DFT results

## RuCp2 adsorbed on a free monolayer of MoS2, with one top S in 16 missing, coverage 0.72 per nm², intact
r2SCAN+rVV10 results
remark: not checked against measurements; the gap nearly closes, so it's sensitive to the cell and method
adsorption energy, negative when adsorption is favourable: -0.55 eV

## Mo(NMe2)4 adsorbed on amorphous Si2N2O with 1.7 NH2, 3.4 OH and 3.4 NH per nm², coverage 0.85 per nm², intact
rev-vdW-DF2//r2SCAN+rVV10 results
remark: not checked against measurements; one small patch, and a learned potential made the glass; the surface is metastable, as it has a lower form
adsorption energy, negative when adsorption is favourable: -0.71 eV

## butanal adsorbed on hydroxylated monoclinic HfO2(-111), with 2.3 terminal OH and 2.3 bridging OH per nm², coverage 0.76 per nm², intact
RPBE-D3//r2SCAN+rVV10 results
remark: not checked against measurements; a bond of the surface opens
adsorption energy, negative when adsorption is favourable: -1.03 eV

## AlCl₃/H:4H-SiC(0001), with each top-layer Si bonded to a single H, coverage 1.02 per nm², intact
RPBE-D3//r2SCAN+rVV10 results
remark: not checked against measurements; counts from the monomer, though the vapour can be largely dimers
adsorption energy, negative when adsorption is favourable: -0.49 eV